Calculated properties

compound; symmetry; method; permittivity at 633 nm (ε1); permittivity at 633 nm (ε2)
La2Cu3Zn5; P-4m2; r2SCAN; -12; 16
La4InAl3; R-3m; r2SCAN; -3.8; 20